Computed values

PET-MAD-S 1.6 (machine-learned potential) run on ordered BeZnTe₁.₅S₀.₅ (space group Cm) finished: shear sound speed (polycrystalline) = 2.506 km/s, elastic Debye temperature θ_D = 290.2 K
PET-OMat-S (machine-learned potential) run on ordered Ba₀.₁₂₅Sr₀.₁₂₅Ca₀.₇₅Se (space group Imm2) finished: shear sound speed (polycrystalline) = 2.692 km/s, elastic Debye temperature θ_D = 289.9 K
PET-MAD-S 1.6+D3(BJ) (machine-learned potential) run on ordered Ba₁.₅Sr₁.₅Au₂Zn₂As₄ (space group C2/m) finished: shear sound speed (polycrystalline) = 2.111 km/s, elastic Debye temperature θ_D = 240.3 K
MACE-MPA-0 (machine-learned potential) run on Ni5Co2Cu4 (space group Cm) finished: shear sound speed (polycrystalline) = 2.959 km/s, elastic Debye temperature θ_D = 438.3 K
PET-MAD-S 1.6 (machine-learned potential) run on Ba1 Sn1 Sr1 Te3 (space group C2) finished: shear sound speed (polycrystalline) = 1.883 km/s, elastic Debye temperature θ_D = 184.7 K
SevenNet-l3i5 (machine-learned potential) run on ordered FeSi₄As₁.₅P₂.₅ (space group P1) finished: shear sound speed (polycrystalline) = 3.257 km/s, elastic Debye temperature θ_D = 423.5 K
PET-OMAD-S (machine-learned potential) run on Pd2Au5AgHg (space group Cm) finished: shear sound speed (polycrystalline) = 1.372 km/s, elastic Debye temperature θ_D = 181.3 K
PET-MAD-S 1.6 (machine-learned potential) run on B4 Nb1 V3 (space group Cm) finished: shear sound speed (polycrystalline) = 5.787 km/s, elastic Debye temperature θ_D = 889.4 K
PET-OMat-S (machine-learned potential) run on ordered Hf₂.₅Zr₀.₅PAs (space group Amm2) (remark: doubtful: it relaxed to a cell whose proportions differ from the given one's by over 8%) finished: shear sound speed (polycrystalline) = 1.936 km/s, elastic Debye temperature θ_D = 240.4 K
GGA-PBEsol run on CoPt2Cu2 (space group R3m) finished: shear sound speed (polycrystalline) = 2.470 km/s, elastic Debye temperature θ_D = 350.9 K
PET-MAD-S 1.6 (machine-learned potential) run on Cu4Cd2SiGeSe4Te4 (space group P1) finished: shear sound speed (polycrystalline) = 1.941 km/s, elastic Debye temperature θ_D = 220.2 K
GGA-PBEsol run on ordered RbTe₀.₅Se₀.₅S₂ (space group P1) finished: shear sound speed (polycrystalline) = 1.416 km/s, elastic Debye temperature θ_D = 151.2 K
PET-OMAD-S (machine-learned potential) run on Ag1 Au3 Bi4 Cs8 (space group C2/m) finished: shear sound speed (polycrystalline) = 0.667 km/s, elastic Debye temperature θ_D = 64.72 K
SevenNet-l3i5 (machine-learned potential) run on Al1 Co6 Mg3 Si2 (space group Immm) finished: shear sound speed (polycrystalline) = 2.788 km/s, elastic Debye temperature θ_D = 409.6 K
GGA-PBEsol run on Bi1 Fe1 O4 (space group I4₁md) finished: shear sound speed (polycrystalline) = 2.272 km/s, elastic Debye temperature θ_D = 329.6 K
GGA-PBEsol run on Mo1 Ta1 W2 (space group Imm2) finished: shear sound speed (polycrystalline) = 2.769 km/s, elastic Debye temperature θ_D = 365.6 K
PET-OMAD-S (machine-learned potential) run on Cd2 La3 Li1 Pd3 (space group Amm2) finished: shear sound speed (polycrystalline) = 1.681 km/s, elastic Debye temperature θ_D = 198.8 K
r²SCAN run on Al1 Ge2 Sc3 Se2 (space group I4/mmm) finished: shear sound speed (polycrystalline) = 3.232 km/s, elastic Debye temperature θ_D = 390.0 K
HSE run on ordered Mg₀.₅Zn₁.₅GaPN₄ (space group P1) finished: shear sound speed (polycrystalline) = 4.515 km/s, elastic Debye temperature θ_D = 678.3 K
SevenNet-0 (machine-learned potential) run on ordered Ti₄Al₀.₅Ga₂.₅ (space group C2/m) finished: shear sound speed (polycrystalline) = 2.821 km/s, elastic Debye temperature θ_D = 370.3 K
GGA-PBEsol run on K2 Mg1 Se4 Zr1 (space group P2/m) finished: shear sound speed (polycrystalline) = 2.423 km/s, elastic Debye temperature θ_D = 271.9 K
SevenNet-l3i5 (machine-learned potential) run on Ir3 S1 Se1 Te4 (space group Cm) finished: shear sound speed (polycrystalline) = 1.522 km/s, elastic Debye temperature θ_D = 180.0 K
GGA-PBEsol run on Al2 Co3 Ti5 (space group P4/mmm) (remark: doubtful: it relaxed to a cell whose proportions differ from the given one's by over 8%) finished: shear sound speed (polycrystalline) = 3.283 km/s, elastic Debye temperature θ_D = 454.1 K
PET-MAD-S 1.6 (machine-learned potential) run on Sc4Cu3AuGa4 (space group Pm) finished: shear sound speed (polycrystalline) = 2.632 km/s, elastic Debye temperature θ_D = 340.4 K
PET-OMAD-S (machine-learned potential) run on Ta2MoWSi2C6 (space group Cm) finished: shear sound speed (polycrystalline) = 2.755 km/s, elastic Debye temperature θ_D = 399.9 K
r²SCAN run on Cd1 K3 P2 Rb1 (space group R3m) finished: shear sound speed (polycrystalline) = 1.809 km/s, elastic Debye temperature θ_D = 180.1 K
SevenNet-0 (machine-learned potential) run on Br3 Cl3 K1 V2 (space group Cm) finished: shear sound speed (polycrystalline) = 1.353 km/s, elastic Debye temperature θ_D = 145.6 K
MACE-MPA-0 (machine-learned potential) run on Co1 Ga1 Os3 (space group Cm) finished: shear sound speed (polycrystalline) = 2.298 km/s, elastic Debye temperature θ_D = 322.7 K
r²SCAN run on Al4 Co2 Ru3 Ta1 (space group Amm2) finished: shear sound speed (polycrystalline) = 3.729 km/s, elastic Debye temperature θ_D = 522.2 K
r²SCAN run on Co2 Fe7 (space group P-3m1) finished: shear sound speed (polycrystalline) = 3.488 km/s, elastic Debye temperature θ_D = 513.3 K
PET-OMAD-S (machine-learned potential) run on Zr3Ti3Sn2 (space group Pm) finished: shear sound speed (polycrystalline) = 2.565 km/s, elastic Debye temperature θ_D = 316.8 K
PET-OMat-S (machine-learned potential) run on Be2 Cd1 S1 Se4 Zn2 (space group Imm2) finished: shear sound speed (polycrystalline) = 2.565 km/s, elastic Debye temperature θ_D = 306.7 K